First-principles data

DFT-LDA gives monoclinic Na2S3SeSiSr in Cm a calculated smallest direct gap of 2.682 eV.
HSE03+SOC predicts that tetragonal Cd2GeP4Si in I-4 (same cell size and shape as Cd2GeSiAs4) has a calculated smallest direct gap of 1.192 eV.